| Formula | Case | Theory | Remark | Isotropic ²⁷Al HFCC [MHz] | b(²⁷Al) = (A∥ − A_iso)/2 [MHz] |
|---|---|---|---|---|---|
| wurtzite AlN | carbon–gallium complex (C_N–Ga_Al), charge 0, spin 1/2, about C1 symmetry, nucleus: Al with 3 N at 1.87 to 1.92 Å and 1 C at 1.95 Å, 1.95 Å from the atom with the most spin | DD-PBE0 on HSE06 geometries | the isotropic part lacks core polarization | -2.05 | 6.93 |
| α-Al₂O₃ | aluminum-site manganese, charge +1, spin 3/2, about C3 symmetry, nucleus: Al with 6 O at 1.85 to 1.97 Å, 3.49 Å from the atom with the most spin, mean of 3 alike | DD-PBE0 on HSE06 geometries | the isotropic part lacks core polarization | 0.92 | 0.51 |